Computed values

According to DFT-PBE, ZnSnPSb [Pmm2] has a mean atomic volume of 27.6 Å³/atom.
At the PBE+D3(BJ) level, W3MoS4Se4 [Pmm2] shows a mean atomic volume of 18.6 Å³/atom.
At the SevenNet-0+D3(BJ) (machine-learned potential) level, Hf3ZrO8 [Amm2] shows a mean atomic volume of 11.1 Å³/atom.
At the PET-OMat-S+D3(BJ) (machine-learned potential) level, ZrTi3N4Cl4 [Cmm2] shows a mean atomic volume of 17.2 Å³/atom.
According to MACE-MPA-0 (machine-learned potential), MgZn5S6 [Cm] (at 2 gigapascals) has a mean atomic volume of 20.2 Å³/atom.
At the SevenNet-0 (machine-learned potential) level, InGaNAs [P3m1] shows a mean atomic volume of 20.0 Å³/atom.
At the MACE-MPA-0 (machine-learned potential) level, WMo7Ir5Pt3 [Pm] (-1% [001] uniaxial strain) shows a mean atomic volume of 15.0 Å³/atom.
At the DFT-PBEsol level, Ti2N2O [Cmc21] (+1.5% uniaxial strain along [100]) shows a mean atomic volume of 16.3 Å³/atom.
At the DFT (LDA) level, Sn2GeSeTe2 [P3m1] (-0.5% equibiaxial strain in (0001)) shows a mean atomic volume of 27.4 Å³/atom.
According to MACE-MPA-0 (machine-learned potential), Gd2SSe2 [P-6m2] has a mean atomic volume of 30.8 Å³/atom.
According to DFT-PBE, HfSnO4 [P-4m2] (at 3 GPa) has a mean atomic volume of 11.4 Å³/atom.
According to DFT (r2SCAN), Ag2CuSn [P-6m2] (at 4 gigapascals) has a mean atomic volume of 17.3 Å³/atom.